Computed values

zinc blende SiGe (F-43m) (+1.12% shear strain between [110] and [001]) was studied in PET-OMat-S (machine-learned potential), where its lowest optical phonon at the zone centre (negative if imaginary) equals 397.1 cm⁻¹.
YIn2GaN4 (I4/mmm) was studied in DFT-LDA (remark: doubtful: it includes the strain energy of another functional's geometry), where its formation energy equals -0.58 eV per atom.
Within MACE-MPA-0 (machine-learned potential), Cu3SSe2 (Cmcm) is found to have a lowest optical phonon at the zone centre (negative if imaginary) of 23.76 cm⁻¹.
LaScAl2O6 (R32) was studied in DFT (PBE), where its density equals 5.291 g/cm³, its mean distance to the nearest neighbour equals 1.975 Å, its lattice constant a equals 5.288 Å, its lattice constant c equals 12.98 Å and its mean distance from the Sc site to its 3 nearest neighbours equals 2.105 Å.